formula  symmetry  system  functional  remark  electron affinity [eV]
monoclinic ordered In$_{0.75}$Ga$_{0.25}$Se$_{0.75}$S$_{0.25}$  #8  atomically thin sheet, 2 layers  r²SCAN+D4  doubtful  4.2